At the ωB97M-V/C-PCM//B3LYP-D4 level, the aqueous cleavage of the Hf-O bond of Hf(OH)F2-OHf(OH)3 (a cluster model of HfO2) by HF2⁻ (3 further explicit waters, etchant at 1 mol/L, a path on which the metal first binds the new group) (remark: this method missed its lab check; the change with temperature is unreliable; the metal has fewer neighbors than in many solids, so may react far more easily than its film; the metal may hold too few waters; ωB97M-V's barriers on metals are below measured ones; forms with a further bridge, which can be much lower, were left out) shows a common logarithm of the transition-state theory (TST) rate per bond per second in 1 molar etchant at 80 °C of 3.9.
At the CCSD(T)//ωB97X-D3(BJ) level, the gas-phase dissociative ionization e⁻ + GaMe(OtBu) → Ga(OtBu)⁺ + CH3 + 2 e⁻ (remark: not checked against measurements) shows a thermochemical reaction threshold ΔE(0 K) of 9.75 eV.
According to PBEsol with a finer k-mesh on r2SCAN+rVV10 geometries, a ferroelectric Pca2_1 Hf₀.₅Zr₀.₅O₂(001) film sandwiched between Mo(110) electrodes under short-circuit conditions (single-domain ordered-alloy slab with 10 cation planes, bcc molybdenum strained to fit it, atomically abrupt interfaces, polarization measured from the cubic fluorite structure) (remark: the same calculation in r2SCAN+rVV10 missed its lab check; includes any change in the interface's bonding) has an n-type SBH difference between polarization states (away from minus toward the electrode) of 0.11 eV.
At the TASK on r2SCAN+rVV10 geometries level, a shorted capacitor of polar (Pca21) Hf0.5Zr0.5O2 (001) on Ti-ended TiN(111) and under Ta(110) (8 cation planes thick, ordered alloy, rock-salt TiN and bcc Ta strained to fit the film, abrupt single-domain model, polarization counted from cubic fluorite, polarized toward the top interface) (remark: not checked against measurements) shows a through-thickness electric field in the film (positive along P, negative against it) of 4.4 MV/cm.
According to rev-vdW-DF2, CH₃ adsorbed on Ru(0001) already carrying 5.9 Cl adatoms per square nanometre (simulation cell of 1.02 nm² in the surface plane) (remark: this method missed its lab check on clean surfaces) has an adsorption energy E_ads (negative = bound) of -2.10 eV and an adsorption energy relative to that on the clean surface (positive = destabilized) of 0.39 eV.
At the PBEsol on rescaled r2SCAN geometries level, (100) cleavage of BaF₂ (barium difluoride) (No. 225) (fluorite-type structure, symmetric cut through a split atomic plane, F-terminated on both sides) (remark: not checked against measurements; this cut was chosen for its relaxed work, and a flat one may break fewer bonds) shows a sum of the unrelaxed surface energies of the two cleavage faces (γ1 + γ2) of 1.895 J m-2 and an ideal cleavage strength (rigid separation, estimated at the opening where the r2SCAN stress peaks) of 12.0 GPa.
At the HSE level, Hg on Sn's site in rutile SnO2 (P42/mnm) (charge -1, spin 1/2, about C2h symmetry, nucleus: Hg with 6 O at 2.14 to 2.31 Å, part of the defect and with the most spin) shows a local spin population from Voronoi analysis of 0.282 electrons, a s-orbital spin population in the atom's PAW sphere of -0.025 electrons, a p-projected spin magnetization within the atom's PAW sphere of -0.018 electrons and a Nd↑ − Nd↓ in the atom's PAW sphere of 0.308 electrons.
According to r2SCAN ΔSCF on HSE06 geometries, an O atom (bonded to 2 Si at 1.59 to 1.60 Å with an angle of 139°; 4.8 Å from the defect's centre; 3.5 Å into the amorphous SiO2 from the interface at the C face (000-1) of 4H-SiC) at an O vacancy (charge 0; 4.3 Å into the amorphous SiO2 from the interface at the C face (000-1) of 4H-SiC) in a stack of nitrided SiO2 on the polar faces of 4H-SiC (remark: atoms' shifts narrowly missed their lab check; one small model of the interface) has an EB − ⟨EB⟩ for O 1s (average taken inside the amorphous SiO₂ without the defect) of -0.14 eV.
According to harmonic transition-state theory on optB88-vdW//rev-vdW-DF2, the reaction WOCl4* + Si* → WOCl3* + SiCl* on Si-terminated tetragonal WSi2(112) precovered with 12.1 O per nm² (1.24 nm² cell) (remark: the same calculation in rev-vdW-DF2 missed its lab check on clean surfaces' barriers; the surface itself rearranges; the layer rearranges into a higher form than its reference, and a lower one may exist; an adsorbed state may be short-lived; the barrier may be far too high, as the path may not begin at the reactant's lowest pose; may include a further rebuilding of the surface; a lower path may have been missed) has a common logarithm of the rate constant of the back reaction in s⁻¹ per site, at 300 °C and unit coverages of -19.1.
At the r²SCAN level, (111) cleavage of AlSb (aluminium antimonide) (No. 216) (cleaved between atomic layers 2.67 Å apart, one surface Al-terminated and the other Sb-terminated) (remark: on a k-mesh that may miss the band edges) shows a calculated Eg (rigid opening δ = 0.15 Å) of 1.53 eV, a calculated Eg (rigid opening δ = 0.3 Å) of 1.46 eV, a calculated Eg (rigid opening δ = 0.45 Å) of 1.35 eV, a calculated Eg (rigid opening δ = 0.6 Å) of 1.20 eV, a calculated Eg (rigid opening δ = 0.66 Å) of 1.13 eV and a calculated Eg (rigid opening δ = 0.8 Å) of 0.95 eV.
According to DD-PBE0 on HSE06 geometries, a native O interstitial next to a native O interstitial in HfO₂ (hafnium dioxide) (No. 29) (charge +1, spin 1/2, about C1 symmetry, nucleus: O with 3 Hf at 2.07 to 2.16 Å, 2.63 Å from the atom with the most spin) (remark: this charge is never the stable one; the electron may be partly the host's own) has an a_iso(¹⁷O) of -5.00 MHz, a ¹⁷O anisotropic hfi parameter (A∥ − a)/2 of -3.47 MHz, a ¹⁷O NQCC of 2.25 MHz and a local spin population from Voronoi analysis of 0.019 electrons.
At the transition-state theory on r2SCAN+rVV10 level, the ligand transfer F* + AlCl3 → Cl* + AlFCl2, which hands Cl to a top Si atom (originally bonded to 3 O and 1 F) on amorphous SiO₂ with 4.1×10¹⁴ F atoms/cm² (lateral cell area of 1.45 nm²) (remark: this method missed its lab check on barriers; a higher saddle may lie on the way; one patch of a glass that a learned potential made; the products lie above the transition state; the surface is metastable, as it has a lower form) shows a log10 of the rate per vacant site in s⁻¹ for barrier crossing from the gas phase, 1 Torr and 150 °C of -2.0, a log10 of the rate per vacant site in s⁻¹ for barrier crossing from the gas phase, 1 Torr and 250 °C of -1.4, a log10 of the rate per vacant site in s⁻¹ for barrier crossing from the gas phase, 1 Torr and 350 °C of -1.1, a log10 of the first-order rate constant in s⁻¹ for reaction of the adsorbed reactant at 150 °C of -0.3, a log10 of the first-order rate constant in s⁻¹ for reaction of the adsorbed reactant at 250 °C of 2.1 and a log10 of the first-order rate constant in s⁻¹ for reaction of the adsorbed reactant at 350 °C of 3.7.
At the rev-vdW-DF2//r2SCAN+rVV10 level, the removal of one surface atom as SiCl4(g) on amorphous Si₂N₂O slab with 1.7 NH₂, 3.4 OH and 3.4 NH per square nanometre, after adsorbing 6.8 HCl per square nanometre (lateral cell area of 1.18 nm²) (remark: not checked against measurements; a rebuilt layer, which a real surface needn't reach; an upper bound; one patch of a glass that a learned potential made; the starting surface has a lower form) shows a removal energy of the most easily removed site found, with surface species providing any ligands of 4.76 eV.
At the GGA-PBEsol level, substitutional Al on the Ti site at the Σ5 (310)/[001] STGB of rock-salt TiN (A = 0.57 nm² per solute) (remark: not checked against measurements) shows a solute-induced change in the work of separation per solute atom in the Rice-Wang model, lowest-energy site on either fracture surface (negative = embrittling) of 0.03 eV.
According to RPBE//rev-vdW-DF2, the reaction HF* → F* + H* on Ru/Si-terminated CsCl-type RuSi(110) precovered with 14.4 F per nm² (simulation cell of 0.97 nm² in the surface plane) (remark: the surface itself rearranges; the layer rearranges into a lower form than its reference; an adsorbed state may be short-lived; the layer has a lower arrangement that the search missed; counts from the reactant's rearranged layer; the search may have missed a lower arrangement of the layer; may include a further rebuilding of the surface; the layer is metastable; the reactant is unbound in this method, so this means little) has an energy barrier for the surface reaction from the adsorbed initial state of 1.54 eV.
At the RPBE level, one adsorbed Rh atom on an Nb(110) substrate (remark: the same calculation in r2SCAN+rVV10 missed its lab check on barriers) shows an adatom migration barrier for hopping in the most favorable direction of 0.473 eV.